{"formula": "GaN (wurtzite), Ca content 16.7% and Si content 16.7% of cation sites", "case": "stress-free, one quasi-random Ga32Ca8Si8N48 cell", "xc": "DFT (LDA)", "remark": "the same calculation in r2SCAN+rVV10 missed its lab check", "ε∞,⊥": 5.68, "out-of-plane optical dielectric constant (parallel to c)": 5.78}
{"formula": "wurtzite-structure AlN with 8.33% of its cation sites occupied by Er", "case": "stress-free, one quasi-random Al44Er4N48 cell", "xc": "DFT-PBEsol", "remark": "the same calculation in r2SCAN+rVV10 missed its lab check", "ε∞,⊥": 4.83, "out-of-plane optical dielectric constant (parallel to c)": 5.05}
{"formula": "AlN (wurtzite), Ca content 8.33% and Ti content 8.33% of cation sites", "case": "stress-free, one quasi-random Al40Ca4Ti4N48 cell", "xc": "DFT (LDA)", "remark": "the same calculation in r2SCAN+rVV10 missed its lab check", "ε∞,⊥": 5.08, "out-of-plane optical dielectric constant (parallel to c)": 5.40}
{"formula": "wurtzite Al0.75Sc0.25N with C on 4.17% of the anion sites and O on 4.17% of the anion sites", "case": "stress-free, one quasi-random Al36Sc12C2N44O2 cell", "xc": "DFT (LDA)", "remark": "the same calculation in r2SCAN+rVV10 missed its lab check", "ε∞,⊥": 5.20, "out-of-plane optical dielectric constant (parallel to c)": 5.66}
{"formula": "wurtzite-structure GaN with 25% of its cation sites occupied by Yb", "case": "stress-free, one quasi-random Ga36Yb12N48 cell", "xc": "r²SCAN+rVV10", "remark": "this method missed its lab check", "ε∞,⊥": 5.74, "out-of-plane optical dielectric constant (parallel to c)": 5.86}
{"formula": "GaN (wurtzite), Mg content 8.33% and Si content 8.33% of cation sites", "case": "(0001) film at -2% biaxial strain, one quasi-random Ga40Mg4Si4N48 cell", "xc": "DFT (LDA)", "remark": "the same calculation in r2SCAN+rVV10 missed its lab check", "ε∞,⊥": 5.35, "out-of-plane optical dielectric constant (parallel to c)": 5.69}
{"formula": "wurtzite Ga0.75Sc0.25N with Gd on 4.17% of the cation sites", "case": "stress-free, one quasi-random Ga34Sc12Gd2N48 cell", "xc": "DFT-PBEsol", "remark": "the same calculation in r2SCAN+rVV10 missed its lab check", "ε∞,⊥": 6.29, "out-of-plane optical dielectric constant (parallel to c)": 6.44}
{"formula": "wurtzite-structure Al0.83Sc0.17N with 2.08% of its cation sites occupied by La", "case": "stress-free, one quasi-random Al39Sc8LaN48 cell", "xc": "DFT-HSE06", "remark": "the same calculation in r2SCAN+rVV10 missed its lab check", "ε∞,⊥": 4.56, "out-of-plane optical dielectric constant (parallel to c)": 4.72}
{"formula": "wurtzite-structure GaN with 33.3% of its cation sites occupied by In", "case": "(0001) film at -2% biaxial strain, one quasi-random Ga32In16N48 cell", "xc": "DFT (LDA)", "remark": "the same calculation in r2SCAN+rVV10 missed its lab check", "ε∞,⊥": 6.37, "out-of-plane optical dielectric constant (parallel to c)": 6.74}
{"formula": "AlN (wurtzite), Mg content 16.7% and Ta content 8.33% of cation sites", "case": "(0001) film at -3% biaxial strain, one quasi-random Al36Mg8Ta4N48 cell", "xc": "DFT-r2SCAN", "remark": "the same calculation in r2SCAN+rVV10 missed its lab check", "ε∞,⊥": 4.52, "out-of-plane optical dielectric constant (parallel to c)": 4.79}
{"formula": "Al0.75Sc0.25N (wurtzite), Mg content 4.17% and Hf content 4.17% of cation sites", "case": "stress-free, one quasi-random Al32Sc12Hf2Mg2N48 cell", "xc": "DFT-HSE06", "remark": "the same calculation in r2SCAN+rVV10 missed its lab check", "ε∞,⊥": 4.70, "out-of-plane optical dielectric constant (parallel to c)": 4.92}
{"formula": "wurtzite-structure GaN with 8.33% of its cation sites occupied by Lu", "case": "(0001) film at +2% biaxial strain, one quasi-random Ga44Lu4N48 cell", "xc": "r²SCAN+rVV10", "remark": "this method missed its lab check", "ε∞,⊥": 5.68, "out-of-plane optical dielectric constant (parallel to c)": 5.72}